{"formula": "cassiterite (O2Sn)", "case": "Mg incorporated on the Sn sublattice (MgSn), charge +1, spin 3/2, about Cs symmetry, nucleus: Sn with 6 O at 2.00 to 2.18 Å, 2.18 Å from the atom with the most spin, mean of 2 alike", "xc": "DD-PBE0 on HSE06 geometries", "remark": "a lower, rearranged state exists; the ground state is unsure; the isotropic part lacks core polarization", "isotropic ¹¹⁹Sn hyperfine coupling a [MHz]": 40.1, "axial ¹¹⁹Sn hyperfine coupling b (A∥ = a + 2b) [MHz]": 1.99}